With HSE06, we obtain for an O vacancy near the interface of HfO₂/SiO₂ on the Si(001) substrate (1.1 Å into the amorphous HfO2 from interface 2, the first interface of SiO2 with HfO2, total charge +1, reaction: H in the O vacancy → the vacancy + H on a nearby anion) (remark: one path at one site in one model; not checked against measurements) a forward energy barrier of 3.05 eV.
With PBEsol, we obtain for As on P's site in zinc-blende GaP (F-43m) (neutral) an As–Ga interatomic distance (4 closest Ga neighbours) of 2.43 Å and an As–Ga stretching force constant for the 4 nearest Ga neighbors of 6.7 eV/Å².